Calculated properties

optB88-vdW on rev-vdW-DF2 geometries run on bare (110) surface of RuO2, ordered monolayer of the phosphonic acid C8H19O3P (R-PO(OH)2 → RPO3H* + H*, R = octyl, H* on a surface anion), surface density 5.1 molecules per nm², 2 in each cell (remark: not checked against measurements; r2SCAN+rVV10's magnetism here may be an artefact; noisy by about 0.05 eV) finished: work function of the bare surface = 5.75 eV
r²SCAN-D4//ωB97X-D3(BJ) run on gas-phase dissociative ionization e⁻ + CrO2(OH)(OtBu) → CrO2(OH) + OtBu⁺ (rearranged) + 2 e⁻ (remark: not checked against measurements; the double hybrid and the other functionals disagree) finished: thermochemical onset at 0 K = 9.43 eV
HSE06 run on an O vacancy near the interface of amorphous Al2O3 on β-Ga2O3(-201), 1.0 Å into the amorphous Al2O3 from interface 2 (remark: one site in one model; a metastable level; this method missed its lab check) finished: ε(+1/0) above the β-Ga2O3 valence band maximum = 4.03 eV
HSE06 run on nitrogen vacancy near the SiO2/GaN(1-100) interface, 4.4 Å from interface 1 on the GaN side, site with 4 Ga neighbors (remark: one site in one model; this method missed its lab check) finished: configuration coordinate displacement ΔQ for the +3/+1 transition = 7.9 amu^½ Å
HSE06//r²SCAN+rVV10 run on fluorinated rutile GeO2(110) surface (5.6 terminal and 5.6 bridging F per nm²) after adsorption of 7.5 HF per nm², 1.07 nm² surface cell (remark: a rebuilt layer, which a real surface needn't reach; sensitive to the slab's thickness) finished: HOMO level of the slab's upper half relative to vacuum = -10.19 eV, conduction band minimum of the slab's upper half relative to vacuum = -6.11 eV
rev-vdW-DF2//r²SCAN+rVV10 run on otherwise clean Ge (001)-2×1 surface with +1.5% in-plane lattice strain, reaction SiH2Cl* → SiH2* + Cl* (decomposition of an adsorbed fragment; the group's Cl moves to a surface Ge atom that is three or more bonds from its site, and its Si atom bonds to a surface Ge atom that is two bonds from its site) at the two atoms of one dimer (Ge-SiH2Cl and Ge-Cl), 2.64 nm² surface cell (remark: not checked against measurements) finished: reaction energy to the product, at the best site found = 0.13 eV
rev-vdW-DF2 run on β-Si3N4(0001) with NH2 and NH coverages of 6.0 and 6.0 nm⁻², band of the Si-N stretch of NH2 bonded to Si (2 modes per cell) at the reacting site before the step N-H* + SiMe2(NMe2)2 → N-SiMe2(NMe2)* + HNMe2, cell area 1.5 nm² (remark: not checked against measurements) finished: infrared band strength per cell for out-of-plane polarisation = 40 km/mol
PBEsol run on BAs (boron monoarsenide) (F-43m), fully relaxed (001)[110] shear deformation finished: shear stress based on instantaneous area at a shear strain γ of 21% = 26.6 GPa, shear stress based on instantaneous area at a shear strain γ of 24.5% = 29.1 GPa, shear stress based on instantaneous area at a shear strain γ of 28% = 30.0 GPa, shear stress based on instantaneous area at a shear strain γ of 29.8% = 29.8 GPa
LAK on r²SCAN geometries run on bulk InP (F-43m) in which 3.12% of the phosphorus sites are occupied by tin (impurity density 6.1×10²⁰ cm⁻³), neutral dopants in a periodic supercell, lattice constants fixed at the undoped r2SCAN+rVV10 values, without SOC (remark: not checked against measurements; its carriers are neither clearly free nor bound; the valence band edge is ill-defined) finished: calculated average position of the spin-majority impurity-derived gap band with respect to the valence band top = 0.11 eV, calculated E_min − E_VBM for the majority-spin impurity band in the gap = -0.01 eV, calculated height of the majority-spin in-gap dopant band top above the VB edge = 0.27 eV, occupancy of the majority-spin in-gap impurity band = 98 %, weight of the majority-spin in-gap impurity states on the Sn site = 23 %, fraction of the majority-spin in-gap impurity band localized on the nearest neighbors of Sn = 18 %
ωB97X-D3(BJ) run on reactant complex of the gas-phase protolysis TiCpCl3 + HCOOH → Ti(HCOO)Cl3 + CpH, singlet spin state finished: interatomic distance R(Ti-C) for the bond cleaved during the reaction = 2.31 angstrom, bond order (Mayer) of the Ti–C bond broken on going from reactants to products = 2.21, interatomic distance R(H-O) for the bond cleaved during the reaction = 0.98 angstrom, bond order (Mayer) of the H–O bond broken on going from reactants to products = 0.91, r(Ti–O) for the bond made in the reaction = 3.84 angstrom, Mayer bond order of the Ti–O bond formed in the reaction = 0.02
CCSD(T)//ωB97X-D3(BJ) run on PtCl2(CO)2 + GeH4 → PtH(GeH3)Cl2(CO)2 (gas phase, oxidative addition) (remark: the same calculation in ωB97M-V missed its lab check on activation energies; its basis overbinds saddles with such heavy atoms, so the barrier is probably too low) finished: enthalpy of activation at 298 K (singlet pathway, from separated reactants) = 80.1 kJ mol⁻¹
one-shot HSE06 on r²SCAN+rVV10 orbitals and geometries run on slab model of the antipolar orthorhombic Pbca Hf0.5Zr0.5O2 (100) surface (free-standing, 6 cation layers), indices in the a, b, c = 10.0, 5.2, 5.1 Å setting, Hf/Zr alternating plane by plane, after adsorption of 1 HCl per side per 27 Å² cell (remark: not checked against measurements; sensitive to the arrangement of H; the k-mesh can miss a band edge) finished: ionisation energy (mean of both faces) = 8.38 eV, electron affinity E_vac − EC (avg. of both sides) = 3.27 eV, calculated VBM–CBM gap (counting any surface states) = 5.11 eV
r²SCAN+rVV10 run on amorphous Si2N2O surface with 1.7 NH2/nm², 3.4 OH/nm² and 3.4 NH/nm², etch step (*N)(*O)2Si(NH2) + H2O(g) → (*O)2Si(NH2)(OH) + *NH (H2O breaking the Si-N back bond), 1.18 nm² slab cell, reaction at the Si with starting bonds of 1.63 and 1.64 Å to O and 1.71 and 1.72 Å to N, of which the 1.72 Å one is cleaved (remark: one patch of a glass that a learned potential made; one site of one small amorphous model; the surface is metastable, as it has a lower form) finished: ΔZPE‡ (relative to the adsorbed state) = -0.10 eV, ΔZPE (separated reactants → TS) = 0.02 eV, ΔZPE for reactant adsorption = 0.12 eV
HSE06-D3(BJ)//r²SCAN+rVV10 run on α-cristobalite SiO2(101) with single silanols (one OH per surface Si) at 4.9 per nm², reaction O-SiH2(NEt2)* + O3 → O-SiH2(NEtCHMe-OOOH)* (oxidant's insertion; following O-H* + SiH2(NEt2)2 → O-SiH2(NEt2)* + HNEt2; the grafted Si is bonded to one O of the surface), 1.63 nm² surface cell (remark: not checked against measurements) finished: best-site reaction energy, separated reactants to product (best of the sites found) = -2.49 eV
r²SCAN+rVV10 on rescaled PBEsol geometries run on WSi2 (tungsten silicide), step running along the [1-11] direction on the (110) facet, C11b structure, unreconstructed single-layer step on the vicinal (4 3 -1) surface, 13.7 Å terraces, second-lowest-energy edge termination (PBEsol, midway chemical potentials), least-coordinated atom Si with 5 neighbours, 1 excess Si atom per period relative to bulk plus terraces (remark: such dipoles came out smaller than the few measured ones) finished: step dipole moment per repeat unit (positive when it reduces the work function) = -0.605 D
PBE0-D3(BJ)//ωB97X-D3(BJ) run on protolytic cleavage of a ligand from AlCl3 by CH3C(O)OH yielding Al(CH3C(O)O)Cl2 and HCl in the gas phase (remark: the same calculation in ωB97M-V missed its lab check on activation energies) finished: enthalpy of activation at 298 K (singlet pathway, from separated reactants) = -34.3 kJ mol⁻¹
B3LYP-D4/C-PCM with 12 explicit outer waters run on [Pd(C2H8N2)2]²⁺(aq), square planar, singlet, ligand bound by 4 amine N; ligand, in any protonation state: ethylenediamine finished: mean palladium–amine nitrogen bond length = 2.062 angstrom, number of hydrogen bonds donated to outer-sphere water molecules = 7, number of hydrogen bonds accepted from outer-sphere water molecules = 0.00
harmonic transition-state theory on r²SCAN+rVV10//rev-vdW-DF2 run on reaction (CH3)2NNH2* → CH3N(CH2)NH2* + H* on Mo(110) with 1.1 toluene per nm² preadsorbed, surface cell area 1.75 nm² (remark: the same calculation in rev-vdW-DF2 missed its lab check on clean surfaces' barriers; any barrier to entering the layer is left out; may be too fast, as any rise to the separated fragments isn't counted) finished: decadic logarithm of the reactive sticking coefficient at 300 °C in the absence of blocking by the layer = 0.0
r²SCAN run on amorphous In-Ga-Zn-O (In:Ga:Zn = 3:2:1), O atom (bonded to 3 In and 1 Ga; 3.07 Å from the defect) at an O vacancy (charge 0; the missing O was bonded to 1 In, 1 Ga and 1 Zn; nearest metals In at 1.8 Å, Ga at 2.5 Å, Zn at 2.6 Å, Zn at 2.7 Å and In at 3.3 Å) (remark: not checked against measurements; a learned potential made the glass; it may ionize in a larger cell; with the core hole its sign may differ) finished: ΔEB(O 1s, initial state) with respect to the pristine-film O average = -0.08 eV, initial-state chemical shift of the O 1s XPS binding energy from the same atom's defect-free value = -0.12 eV
PBEsol on r²SCAN+rVV10 geometries run on short-circuited Al/PbZr0.5Ti0.5O3/Al heterostructure (tetragonal P4mm film, all layers (001)-oriented), 16 cation planes thick, ending in (Zr,Ti)O2 below and PbO above, ordered alloy, fcc Al strained to fit the film, abrupt single-domain model, polarized toward the top interface (remark: the same calculation in HSE06 missed its lab check; an electrode reconstructed; carriers spilled into the film in r2SCAN+rVV10, so barriers and fields reflect a pinned band edge, not the interface) finished: electron Schottky barrier height with polarization pointing away from the interface = -0.21 eV, electron barrier height for polarization directed toward the interface = 0.66 eV, EF − EV at the interface that the polarisation points away from = 2.59 eV, Φp (P pointing toward the interface) = 1.72 eV
DD-PBE0 on r²SCAN geometries run on added Rh atom in a-Ta2O5, net charge +3, Fermi energy at midgap, cell average over ground-state sites (remark: not checked against measurements; a learned potential made the glass) finished: solution energy referenced to the isolated Rh atom = -3.95 eV
r²SCAN run on Zn2SnO4 (P4122) with Ce replacing 12.5% of the Zn atoms, i.e. 3.1×10²¹ Ce atoms per cm³, neutral dopants periodically arranged on sites with 4-fold oxygen coordination, undoped lattice constants from r2SCAN, SOC omitted (remark: not checked against measurements) finished: doping-induced energy shift of the lowest VBM sublevel, majority spin = -0.370 eV, majority-spin VB edge spectral weight in the lowest split component = 8 %, doping-induced energy shift of the second-lowest VBM sublevel, majority spin = -0.283 eV, spectral weight of the second-lowest-energy component of the split valence band maximum in the majority-spin channel = 18 %, doping-induced shift of the third-lowest split valence-band-edge level (majority spin) = -0.211 eV, majority-spin weight of the third-lowest level split from the VBM = 7 %
r²SCAN run on a-GaZnO (Ga:Zn = 1:1), O atom (bonded to 2 Ga and 1 Zn; 2.78 Å from the defect) at an O vacancy (charge +2; the missing O was bonded to 2 Ga and 1 Zn; nearest metals Zn at 1.6 Å, Ga at 2.2 Å, Ga at 2.6 Å, Zn at 3.2 Å and Ga at 3.3 Å) (remark: not checked against measurements; a learned potential made the glass; includes a lasting rearrangement of the glass; without the cell's charged background, about 0.2 eV higher per unit of positive charge; with the core hole its sign may differ) finished: ΔEB(O 1s, initial state) with respect to the pristine-film O average = -0.16 eV, initial-state chemical shift of the O 1s XPS binding energy from the same atom's defect-free value = 0.08 eV
r²SCAN run on Ga at the Mo(110)/TiN(001) coincidence interface, Γ = 1/0.84 atoms/nm², 12:10 interface supercell, twisted by 26.2°, TiN lattice strained -1.9% and -4.1% (remark: not checked against measurements; an idealized interface, with no sites tried inside the TiN; the fracture surfaces are metastable) finished: E_seg^FS, solute from a bulk substitutional site in Mo to the TiN fracture surface (negative = binding) = 1.11 eV
r²SCAN with semicore states run on amorphous In-Ga oxide (In:Ga = 1:5), O atom (bonded to 1 In and 2 Ga at 1.86 to 2.07 Å), defect-free, quenched sample 8 (remark: such values missed their lab check; a learned potential made the glass) finished: ¹⁷O QCC (C_Q) = 5.04 MHz
r²SCAN run on α-Al2O3 (R-3c), F on O's site next to interstitial H, net spin 1 μB at charge +1 and 0 μB at charge 0 (remark: one charge is never the lowest (negative U); one vibration describes it poorly; such values missed their lab check) finished: Huang-Rhys parameter for charge state +1, from the relaxed geometry of charge state 0 = 62, effective harmonic phonon energy of the q = +1 potential energy curve in the +1/0 configuration coordinate diagram = 43 meV, Huang-Rhys parameter for charge state 0, from the relaxed geometry of charge state +1 = 46, effective harmonic phonon energy of the q = 0 potential energy curve in the +1/0 configuration coordinate diagram = 53 meV, emission FWHM at 0 K for electron capture in charge state +1 = 0.62 eV
r²SCAN+rVV10 run on amorphous InGaZnO4 with 6.9 OH/nm², band of the W-F stretch of F bonded to W (the 2nd highest in wavenumber of 3 such; one mode per cell) at the reacting site before the step O-WF5* + H2O → O-WF4(OH)* + HF (earlier: WF6 binds at O-H and loses F as HF), cell area 1.2 nm² (remark: one small patch, and a learned potential made the glass) finished: mean bond length ⟨r⟩ of the stretching bonds = 1.902 angstrom, longitudinal interatomic force constant (Cartesian IFC) of the bond = 18.7 eV/Å²
PBEsol on r²SCAN+rVV10 geometries run on perovskite-type BaTiO3 in which yttrium replaces 1 of the titanium atoms and fluorine replaces 1 of the oxygen atoms in 8 formula units, stress-free P1 cell, most stable ordering found, pseudocubic frame with a ≤ b ≤ c (remark: not checked against measurements) finished: mean Born effective charge Z*bb of F = -2.48 e, mean cc component of the Born effective charge tensor of F = -1.32 e
r²SCAN+rVV10 run on Li/Hf co-doped rocksalt GaN with 4.17% Li and 8.33% Hf on the cation sites, stress-free, Ga42Hf4Li2N48 SQS supercell, one configuration finished: effective coordination number of Ga = 5.8, average bond length lav of Ga = 2.108 angstrom, effective coordination number of Li = 5.9, average bond length lav of Li = 2.230 angstrom, effective coordination number of Hf = 5.9, average bond length lav of Hf = 2.163 angstrom
CCSD(T) with measured sublimation enthalpies and rev-vdW-DF2's formation energy of the solid run on reaction 3 Al(N(CH3)2)3(g) + Sc(N(CH3)2)3(g) → Al3Sc(s) + 12 CH3NCH2(g) + 6 H2(g) finished: ΔH_298K for the reaction = 14.58 eV
harmonic transition-state theory on rev-vdW-DF2 run on elementary step Ir(hfac)(CO)2* → Ir(hfac)(CO)* + CO* on O-precovered Ir(211) (7.7 O/nm²), 1.82 nm² cell, hfac: hexafluoroacetylacetonate (remark: this method missed its lab check on clean surfaces' barriers; the barrier may be far too high, as the path may not begin at the reactant's lowest pose; may be too fast, as any rise to the separated fragments isn't counted) finished: log10 of the forward rate coefficient in s⁻¹ at 200 °C = 5.7, log10 of the forward rate coefficient in s⁻¹ at 300 °C = 7.1, log10 of the forward rate coefficient in s⁻¹ at 400 °C = 8.0, decadic logarithm of the reactive sticking coefficient at 300 °C in the absence of blocking by the layer = -0.3
r²SCAN on HSE06 geometries run on Si (elemental silicon), substitutional Ga atom paired with a substitutional Se atom, charge 0, spin 1/2, about C3v symmetry, nucleus: Se with 3 Si at 2.49 Å and 1 Ga at 2.63 Å, part of the defect, 2.49 Å from the atom with the most spin (remark: probably depends on the cell's size) finished: ∫(ρ↑ − ρ↓) dV over the atom's Voronoi cell = 0.029 electrons